{"formula": "TaNbO5", "sg": "Amm2", "xc": "SevenNet-l3i5 (machine-learned potential)", "remark": "doubtful: the cells may differ in a second way, such as a distortion that only some of them made, so their differences needn't come from the stated change", "ΔE relative to the P2/m configuration [meV atom⁻¹]": -1.151}